Computed values

PET-OMAD-S (machine-learned potential) predicts that NbV<sub>3</sub>Ir<sub>4</sub> in I4/mmm has a B<sub>0</sub> of 274 GPa.
MACE-MPA-0 (machine-learned potential) predicts that AgAuSn<sub>2</sub>Sb<sub>2</sub> in P-4m2 has a B<sub>0</sub> of 57 GPa.
MACE-MPA-0 (machine-learned potential) predicts that Al<sub>2</sub>VO<sub>5</sub> in Cmcm has a B<sub>0</sub> of 186 GPa.
MACE-MPA-0 (machine-learned potential) gives Ni<sub>2</sub>Pt<sub>2</sub>Al<sub>3</sub>Si<sub>5</sub> in Fmm2 a B<sub>0</sub> of 147 GPa.
DFT (PBEsol) gives MgCdSSe in Cm a B<sub>0</sub> of 54 GPa.
MACE-MPA-0 (machine-learned potential) gives FePtNi<sub>2</sub> in I-4m2 a B<sub>0</sub> of 212 GPa.
DFT (PBEsol) predicts that Cd2Zn3S4Se in I-4m2 has a B<sub>0</sub> of 69 GPa.
PET-OMat-S (machine-learned potential) predicts that Fe<sub>3</sub>Co<sub>2</sub>Pt<sub>4</sub> in C2/m has a B<sub>0</sub> of 222 GPa.
DFT (PBEsol) predicts that Nb4AlC2P in P-6m2 has a B<sub>0</sub> of 204 GPa.
DFT (PBEsol) predicts that NaPSe<sub>3</sub> in P-1 has a B<sub>0</sub> of 17 GPa.
PET-OMat-S (machine-learned potential) gives Fe<sub>5</sub>Co<sub>3</sub>PtNi in P4mm a B<sub>0</sub> of 177 GPa.
DFT (PBEsol) gives Mo2RuNi in I4/mmm a B<sub>0</sub> of 286 GPa.
PET-OMAD-S (machine-learned potential) gives Cu<sub>4</sub>Si<sub>2</sub>Se<sub>5</sub>S in Cm a B<sub>0</sub> of 75 GPa.
PET-OMat-S (machine-learned potential) gives InNiO<sub>3</sub> in R3c a B<sub>0</sub> of 130 GPa.
DFT (PBEsol) predicts that Rb<sub>2</sub>PdSSe in Imm2 has a B<sub>0</sub> of 32 GPa.
r²SCAN+D3(BJ) gives P<sub>2</sub>Te<sub>3</sub> in C2/m a B<sub>0</sub> of 36 GPa.